| crystal | system | functional | remark | Bader net atomic charge on the reacting B atom, transition state [e] | Bader net atomic charge on the reacting C atom, transition state [e] |
|---|---|---|---|---|---|
| hydroxylated α-cristobalite SiO2(101) with 4.9 single silanols per nm² | reaction O-BMe2* + O3 → O-BMe(OOOMe)* (oxidant's insertion; following O-H* + BMe3 → O-BMe2* + CH4; the grafted B is bonded to one O of the surface), surface supercell of 1.63 nm² | r2SCAN+rVV10 | other bonds change too | 2.17 | -0.61 |